{"formula": "the reaction CN* → C* + N* on Mo(321) precovered with 9.0 C per nm²", "case": "1.11 nm² cell", "xc": "rev-vdW-DF2", "remark": "the surface itself rearranges; the search may have missed a lower arrangement of the layer; may include a further rebuilding of the surface", "r(C···N) of the scissile bond in the transition structure [Å]": 1.85, "transition-state imaginary-mode wavenumber with immobile slab atoms, sign dropped [cm^-1]": 542, "Q_ads^TS (Bader, net) [e]": -1.82, "ZPVE correction to the forward barrier height [eV]": -0.05}
{"formula": "CH₃NCH* dissociation to CH₃N* + CH* on NiAl(100)-Al", "xc": "rev-vdW-DF2", "r(C···N) of the scissile bond in the transition structure [Å]": 2.66, "transition-state imaginary-mode wavenumber with immobile slab atoms, sign dropped [cm^-1]": 216, "Q_ads^TS (Bader, net) [e]": -2.75, "ZPVE correction to the forward barrier height [eV]": -0.10}